Calculated properties

Calculations on the reaction [C6H6N]* + ZrCp(NMe2)3 → NMe2* + [C6H6N]Zr(C5H5)(NMe2)2* (ZrCp(NMe2)3 = (cyclopentadienyl)tris(dimethylamido)zirconium) at a full inhibitor layer of aniline (bound by aniline → C6H6N* + ½ H2; 4.5 per nm²), less one molecule per cell, on TiN(100) (clean surface) (1.78 nm² cell) with r²SCAN+rVV10 yield an atoms-in-molecules (AIM) charge of the reacting Ti atom at the transition state of 1.96 e and an atoms-in-molecules (AIM) charge of the reacting Zr atom at the transition state of 2.22 e.

Calculations on butanethiol adsorbed on OH-terminated monoclinic HfO2(-111) (2.3 terminal and 2.3 bridging OH nm⁻²) (1.31 nm² cell) with HSE06-D3(BJ)//r²SCAN+rVV10 (remark: not checked against measurements) yield a molecular E_ads, negative for exothermic adsorption of -1.35 eV.